Computed values

LiVSe₃ (Cm)
functional: r2SCAN
hole effective mass m_h* harmonically averaged over directions: 1.320 m0

Na₂ThAs₂ (P-3m1)
functional: HSE06
remark: without LO-TO splitting
top zone-centre optical mode: 198 cm^-1